Within vdW-DF-cx, C8H12N4 (space group P-1) is found to have a calculated direct band gap of 3.041 eV.
ordered In0.4Al0.6N (space group C2/m) was studied in GLLB-SC, where its harmonic average of the effective mass of holes over crystal directions equals 0.677 m_0.
Within HISS, VZr4S6Se4 (space group P3m1) is found to have a largest on-site spin moment of 1.940 μB.
Ti2Rh2Co2ZnAl (space group P-4m2) (P-4m2 configuration, 100% heteroatomic pairs) was studied in r2SCAN meta-GGA, where its unit cell dimension a equals 4.191 Å, its cell length c equals 5.928 Å, its volumetric mass density equals 8.160 g/cm³ and its mean nearest-neighbour distance equals 2.560 Å.
monoclinic BaBiO3 (space group C2/m) (+1.5% uniaxial deformation along [001]) was studied in MACE-MPA-0 (machine-learned potential), where its strain-induced change in total energy equals 1.584 meV/atom and its σ (uniaxial, tension positive) equals 1.980 GPa.
C10H12O8 (space group P-1) (at 4 GPa) was studied in HSE06+D3, where its unit cell dimension a equals 4.618 Å, its lattice parameter b equals 6.776 Å, its cell length c equals 8.230 Å, its volumetric mass density equals 1.784 g/cm³, its mean nearest-neighbour distance equals 1.163 Å and its minimum distance from C to its nearest neighbors equals 1.080 Å.
Within rVV10, Mo2Se3Te (space group R3m) is found to have a ΔHf of -0.47 eV per atom.
Fe2Pt2Ni3 (space group Cmmm) (+1% uniaxial deformation along [100]) was studied in BEEF-vdW, where its net magnetization equals 1.14 μB per atom.
Within revTPSS, HfSnGe2O8 (space group C2/m) is found to have a harmonic average of the effective mass of holes over crystal directions of 1.461 m_0.
AlTeS (space group P21/c) was studied in revTPSS, where its calculated energy gap equals 0.00 eV.
GdCuSTe (space group R-3m) (-1% uniaxial deformation along [0001]) was studied in PBEsol+SOC, where its net magnetization equals 1.74 μB per atom.
PbMgS2 (space group P3m1) was studied in GLLB-SC, where its conduction-band effective mass equals 0.59 m_0.
ordered Ge0.5Si0.5O2 (space group Fdd2) (+3% uniaxial deformation along [001]) was studied in vdW-DF-cx, where its cell volume per atom equals 15.2 Å³/atom.
NbWCN (space group Pm) (-1.5% isotropic strain within the (001) plane) was studied in r2SCAN meta-GGA, where its unit cell dimension a equals 5.349 Å, its lattice parameter b equals 3.124 Å, its cell length c equals 6.045 Å, its volumetric mass density equals 9.952 g/cm³, its mean nearest-neighbour distance equals 1.982 Å and its minimum distance from W to its nearest neighbors equals 1.944 Å.
Within r2SCAN meta-GGA, Li4TeO5 (space group I4/m) is found to have a calculated energy gap of 3.44 eV.
Within r2SCAN meta-GGA, ZnV2Se4 (space group C2/m) is found to have a cell volume per atom of 18.6 Å³/atom.